DFT results

- V_O carrying 2 extra H atoms near the amorphous SiO2/orthorhombic HfO2(100) interface, depth into orthorhombic HfO2 from interface 1: 0.7 Å: HSE (remark: one site in one model; a lower state of another sort isn't counted; the passivant doesn't stay bonded at the defect; its depth differs with its charge; not checked against measurements) binding energy (positive if bound) relative to 2 separate atoms of interstitial H 6.1 Å into the orthorhombic HfO2 (Fermi level at the VBM of orthorhombic HfO2) 0.14 eV